DFT results

| compound | space group | system | functional | remark | substitutional energy [eV] |
|---|---|---|---|---|---|
| Cs₂O₄U | I4/mmm | niobium atom occupying a uranium lattice site, 1 out of 5 | PBEsol | - | 4.43 |
| Sn4SiGe5 | Cm | Bi substituting for Sn (site 2 of 4), 1 in 12 | SevenNet-l3i5 (machine-learned potential) | - | 0.55 |
| Ca₃InPt₈ | R3m | cadmium atom occupying an indium lattice site, 1 out of 4 | PBEsol | - | 0.18 |
| Al₄CaMg | F-43m | strontium atom occupying a calcium lattice site, 1 out of 8 | SCAN | doubtful: it includes the strain energy of another functional's geometry | 0.39 |
| Al₂C₄Ta₅Ti | P3m1 | magnesium atom occupying a titanium lattice site, 1 out of 4 | HSE06 | - | 2.48 |
| Ag₂Ba₂F₂SeTe | P4mm | sulfur atom occupying a selenium lattice site, 1 out of 4 | PBEsol | - | 0.02 |
| Ir₄La₂Sb₃Sc | C222 | copper atom occupying an iridium lattice site (site 1 of 3), 1 out of 12 | optB86b-vdW | doubtful: it includes the strain energy of another functional's geometry | 0.23 |
| As₂Ga₃Sb | P31m | germanium atom occupying an arsenic lattice site (site 2 of 2), 1 out of 12 | r2SCAN | doubtful | 1.01 |
| AgAsSe₄Tl₂ | P1 | lead atom occupying a silver lattice site, 1 out of 4 | PBEsol | - | 0.06 |
| GaIn₅P₄Sb₂ | Cm | aluminum atom occupying an indium lattice site (site 2 of 5), 1 out of 15 | MS-PBEl | doubtful: it includes the strain energy of another functional's geometry | -0.61 |
| Sb₂Se₂Te | R-3m | arsenic atom occupying a selenium lattice site, 1 out of 14 | r2SCAN+D3(BJ) | - | 0.86 |
| D019 Co₃Mo | P6₃/mmc | tungsten atom occupying a molybdenum lattice site, 1 out of 6 | PBEsol | - | -0.13 |
| In₂Rh | P4/mmm | palladium atom occupying a rhodium lattice site, 1 out of 8 | MACE-MPA-0 (machine-learned potential) | - | 0.09 |
| Al₃As₃In₂P₂ | Cm | mercury atom occupying an aluminum lattice site (next to 1 As and 3 P), 1 out of 15 | PET-OMat-S (machine-learned potential) | - | 1.65 |
| TaW3Mo4 | Pmmm | Re substituting for Mo (next to 8 W), 1 in 16 | r2SCAN+SOC | doubtful: it includes the strain energy of another functional's geometry | -0.13 |
| chalcopyrite AgInTe₂ | - | scandium atom occupying an indium lattice site, 1 out of 8 | r2SCAN | - | -1.66 |
| InPd₇ | Fm-3m | mercury atom occupying an indium lattice site, 1 out of 4 | PBEsol | - | 1.26 |
| Sc₃SiTe₂ | C2/m | tin atom occupying a silicon lattice site, 1 out of 6 | HSE06 | - | 0.49 |
| kesterite Cu₂GeS₄Zn | I-4 | rhodium atom occupying a copper lattice site (site 1 of 2), 1 out of 10 | LDA | doubtful: it includes the strain energy of another functional's geometry | 2.00 |
| alpha′-Ag3In | Pm-3m | As substituting for In, 1 in 8 | r2SCAN+rVV10+SOC | doubtful: it includes the strain energy of another functional's geometry | 0.63 |
| Cu₃RuZn₄ | P4/mmm | silver atom occupying a zinc lattice site, 1 out of 16 | rev-vdW-DF2 | doubtful: it includes the strain energy of another functional's geometry | 0.62 |
| ordered WS₀.₅Se₁.₅ | P3m1 | chromium atom occupying a tungsten lattice site (site 4 of 4), 1 out of 12 | HSE06 | doubtful: it includes the strain energy of another functional's geometry | 1.62 |
| RhSnZr₆ | Pm-3 | gold atom occupying a rhodium lattice site, 1 out of 4 | AM05 | doubtful: it includes the strain energy of another functional's geometry | -0.48 |
| MgZr2In | P4/mmm | Sn substituting for In, 1 in 8 | r2SCAN | - | -0.39 |
| B2 W₀.₅Mo₀.₅ | Pm-3m | niobium atom occupying a tungsten lattice site, 1 out of 16 | PBEsol | doubtful | -0.46 |
| Cd₂P₃SbSn₂ | C2 | selenium atom occupying a phosphorus lattice site (site 2 of 2), 1 out of 12 | BEEF-vdW | doubtful | -0.32 |
| Al₃FeSi₂Y₃ | P-62m | nickel atom occupying a silicon lattice site, 1 out of 6 | r2SCAN+rVV10 | - | 1.39 |
| Sb₄Te₃ | R-3m | chromium atom occupying an antimony lattice site (3-fold site), 1 out of 16 | PBEsol | - | 1.51 |
| tetragonal O₃PbTi | - | iridium atom occupying a lead lattice site, 1 out of 8 | PBEsol | - | 3.82 |
| CaPdSn | P31m | copper atom occupying a palladium lattice site (next to 6 Ca and 3 Sn), 1 out of 9 | r2SCAN+rVV10 | - | 1.27 |
| HfTi3C2Se2 | P3m1 | N substituting for C (next to 3 Hf and 3 Ti), 1 in 8 | PBEsol | doubtful | -1.53 |
| δ′-NbN | P63/mmc | B substituting for N, 1 in 18 | HSE06 | - | 1.98 |